First-principles data

Crystal  Space group  Case  measured  Theory  Remark  Result
CoPtF6  No. 163  -  -  DFT-r2SCAN  -  lattice constant a 4.885 Å; lattice constant c 9.178 Å
ScAg3Zn2  No. 194  W substituting for Sc (W_Sc), 1 in 6  -  MS-PBEl  doubtful: it includes the strain energy of another functional's geometry  substitution energy 3.67 eV
Hg  No. 194  (10-10) surface, 11.0 Å film  -  DFT-PBEsol  -  mean distance to the nearest neighbour 3.138 Å; distance between the film's outermost nuclei 10.63 Å; shortest distance between two atoms 3.112 Å
TaV2W3  P4/mmm  (101) surface, 11.8 Å film  -  DFT-HSE06  -  work function 3.89 eV
Pt4AuSn  P21/m  (001) surface, 20.8 Å film  -  r2SCAN+SOC  doubtful: it includes the strain energy of another functional's geometry  surface energy 1.09 J/m2
Ca4H7F  No. 215  -  -  r2SCAN0  -  median energy of the optical transitions 9.036 eV
FeSi  Pm-3m  -  FeSi (P213): formation enthalpy = -19.2 kcal/mol (298 K, listed as formation energy)  DFT (LDA)  -  energy of formation -0.70 eV/atom
Pt8Al  -  thin (100)-oriented layer, about 8 Å thick ({110} on the underlying cubic axes)  -  rev-vdW-DF2  -  work function 5.47 eV
Ca2PbBr6  No. 12  -  -  HSE06+D3  -  computed smallest direct gap 4.423 eV
In4S2Se3Te  No. 6  2D slab, 2 layers  -  r2SCAN+D3(BJ)  -  computed band gap 0.17 eV
Cd2Hg2SeTe3  No. 38  neutral Te-on-Cd antisite defect (Te_Cd) (next to 2 Se and 2 Te), 32-atom cell, from the pure elements  -  DFT-PBEsol  -  defect formation energy 2.45 eV
V2Ru3Ir3  No. 187  Au substituting for Ir (Au_Ir), 1 in 9  -  r2SCAN+SOC  -  density of states within about 0.4 eV of the Fermi level 0.941 states/eV per atom
Sc2MoO6  No. 136  -  -  DFT-HSE06  -  energy of formation -2.90 eV/atom
Sn2ZnO3  No. 59  neutral vacant O site (Va_O) (next to 2 Sn and 2 Zn), 24-atom cell, from the pure elements  -  rVV10  -  defect formation energy 3.58 eV
YbPd2Si2  No. 139  neutral vacant Yb site (Va_Yb), 25-atom cell  -  DFT-r2SCAN  -  mean outward shift of the defect site's first shell of neighbours -0.004 Å; largest shift of a host atom 0.018 Å
Mg2Zn3STe4  No. 160  (11-20) surface, 8.6 Å film  -  MS0  doubtful: it includes the strain energy of another functional's geometry  surface energy 0.32 J/m2